Simulation summary

Q: What does r2SCAN+rVV10 give for the (101) Ba3Pb2S7 surface in P21/c (remark: perhaps lowered by a distortion)?
A: The surface energy per unit area is 0.44 J m⁻².

Task: estimate the r2SCAN result for Mg8Pt4B in Fd-3m.
Answer: calculated density 7.14 g/cm^3, energy relative to competing phases -10 meV atom⁻¹, crystal binding energy relative to isolated atoms 3.98 eV atom⁻¹ and DOS at the Fermi level 0.20 per eV per atom